DFT results

Compound; Space group; Case; Theory; Calculated E_g [eV]
Rh₃Si₂; P-3m1; (0001)-plane biaxial strain: +1%; PBEsol; 0.0